Calculated properties

GeSe glass, reaction Ge-Se + HF → Ge-F + H-Se of one molecule with one Ge-Se bond, at one 2.4 Å bond picked as typical, with the attacked Ge bonded to 2 Se and 2 Ge, and the leaving Se to 2 Ge at an angle of 96° to the bond, before the molecule comes | r²SCAN+rVV10 (remark: a learned potential made the glass) | net Bader charge of the germanium atom under attack: 0.44 e | Bader charge q(Se) of the leaving atom: -0.52 e